rhombohedral lithium hafnium selenide (LiHfSe2) (R-3m, No. 166); DFT-r2SCAN; density ρ 7.19 g/cm^3; energy above the convex hull of competing phases 22 meV per atom; atomisation energy per atom 4.70 eV per atom; D(EF) 0.34 per eV per atom
tetragonal intermetallic Os2Al3 (I4/mmm, No. 139); r2SCAN+rVV10; density ρ 11.28 g/cm^3; energy above the convex hull of competing phases 16 meV per atom; atomisation energy per atom 6.22 eV per atom; D(EF) 0.30 per eV per atom
FeTaV2O8 (Cm); r2SCAN+U; density ρ 5.28 g/cm^3
Bi2CuO4Br (P4/mbm); r2SCAN+rVV10; density ρ 8.04 g/cm^3; energy above the convex hull of competing phases 67 meV per atom; atomisation energy per atom 3.83 eV per atom
cubic manganese rhodium carbide (Mn3RhC) (Pm-3m, No. 221); DFT-r2SCAN; density ρ 7.60 g/cm^3; energy above the convex hull of competing phases 94 meV per atom; atomisation energy per atom 4.72 eV per atom; D(EF) 0.49 per eV per atom
orthorhombic manganese aluminum fluoride (MnAlF5) (Cmcm, No. 63); r2SCAN+U; density ρ 3.47 g/cm^3; energy above the convex hull of competing phases 12 meV per atom [experimental value: MnAlF5 (Ama2): density = 3.52 g/cm³ (pycnometry)]
monoclinic TiAs2O7 (C2, No. 5); r2SCAN+D4; density ρ 4.10 g/cm^3; energy above the convex hull of competing phases -41 meV per atom
orthorhombic calcium vanadium antimonide (CaV3Sb4) (Fmmm, No. 69); r2SCAN+rVV10; density ρ 6.65 g/cm^3; energy above the convex hull of competing phases 44 meV per atom; atomisation energy per atom 3.96 eV per atom; D(EF) 0.46 per eV per atom
trigonal BaAlSiH (P3m1, No. 156); DFT-r2SCAN; density ρ 3.78 g/cm^3; energy above the convex hull of competing phases -75 meV per atom; atomisation energy per atom 3.70 eV per atom
La3B2N4 (Immm); DFT-PBE; density ρ 6.37 g/cm^3; energy above the convex hull of competing phases -19 meV per atom; atomisation energy per atom 6.45 eV per atom; D(EF) 0.13 per eV per atom [experimental value: density = 6.43 g/cm³ (orthorhombic, single crystal, calculated from X-ray cell, X-ray diffraction)]
hexagonal lanthanum iridium silicide (LaIr3Si2) (P6/mmm, No. 191); DFT-r2SCAN; density ρ 12.72 g/cm^3; energy above the convex hull of competing phases 25 meV per atom; atomisation energy per atom 6.78 eV per atom; D(EF) 0.31 per eV per atom
B4H4S6 (P-1); r2SCAN+D4; density ρ 1.65 g/cm^3; energy above the convex hull of competing phases 145 meV per atom
Li3La3Bi4 (I-43d); DFT-r2SCAN; density ρ 7.83 g/cm^3; energy above the convex hull of competing phases 174 meV per atom; atomisation energy per atom 3.45 eV per atom
monoclinic manganese niobium oxide (MnNb2O7) (C2/c, No. 15); DFT-PBEsol; density ρ 5.37 g/cm^3
trigonal rubidium sodium ruthenium bromide (Rb2NaRuBr6) (P-3m1, No. 164); DFT-r2SCAN; density ρ 3.85 g/cm^3; energy above the convex hull of competing phases 15 meV per atom; atomisation energy per atom 3.02 eV per atom
monoclinic lanthanum magnesium cobalt oxide (La2MgCoO6) (C2, No. 5); r2SCAN+U; density ρ 5.09 g/cm^3; energy above the convex hull of competing phases 178 meV per atom